Simulation summary

Th3RhIr2P3 in P63/mmc by r2SCAN meta-GGA => net magnetization 0.00 μB per atom
LiNiPO4 in Imma by r²SCAN+U => net magnetization 0.00 μB per atom
ThVO4 in P4/nmm by r²SCAN+U => net magnetization 0.00 μB per atom
Fe1 O4 V1 in C222$_1$ by r²SCAN+U => net magnetization 0.00 μB per atom